Compound  Case  Theory  Remark  Water coverage [H2O per nm²]
(11-20) surface of wurtzite (P63mc) ZnO  with water at a chemical potential of -1.0 eV from a free molecule's energy at 0 K, lowest termination found  r2SCAN+rVV10  not checked against measurements  6.9
(210) facet of antipolar orthorhombic HfO2 (Pbca)  long axis a, with water at a chemical potential of -1.0 eV from a free molecule's energy at 0 K, lowest termination found  r2SCAN+rVV10  not checked against measurements  8.2
the (10-10) surface of α (corundum, R-3c) Ga2O3  with water at a chemical potential of -1.0 eV from a free molecule's energy at 0 K, lowest termination found  r2SCAN+rVV10  not checked against measurements  10.4
(110) surface of α-PbO2-type (Pbcn) TiO2  with water at a chemical potential of -1.5 eV from a free molecule's energy at 0 K, lowest termination found  r2SCAN+rVV10  not checked against measurements  5.7